Simulation summary

LAK on r2SCAN geometries run on non-crystalline In–Ga–Zn oxide with [In]:[Ga]:[Zn] = 1:3:2, O atom (bonded to 1 In, 1 Ga and 1 Zn; 2.63 Å from the defect) at an O vacancy holding two H (charge +2; as one H on metal and a hydroxyl; the missing O was bonded to 1 In, 1 Ga and 2 Zn; nearest metals Ga at 1.7 Å, Zn at 2.1 Å, Zn at 2.3 Å, In at 2.8 Å and Ga at 3.5 Å) (remark: such values missed their lab check; a learned potential made the glass) finished: C_Q(¹⁷O) = 4.95 MHz
LAK on r2SCAN geometries run on amorphous InGaO_x (In/Ga = 3/1), O atom (bonded to 4 In; 2.63 Å from the defect) at an O vacancy (charge +2; the missing O was bonded to 2 In and 2 Ga; nearest metals In at 2.2 Å, Ga at 2.4 Å, In at 2.5 Å, Ga at 2.6 Å and Ga at 3.4 Å) (remark: such values missed their lab check; a learned potential made the glass; includes a lasting rearrangement of the glass) finished: C_Q(¹⁷O) = -1.44 MHz